{"compound": "CoCp(CO)2 adsorbed on hydroxylated hexagonal La2O3(0001), with 10.0 OH per nm²", "system": "coverage 0.83 per nm², intact", "method": "r2SCAN+rVV10", "remark": "one of several forms of this termination; the surface is metastable, as it has a lower form; a bond of the surface opens", "largest change in C-C bond length on adsorption [Å]": -0.029}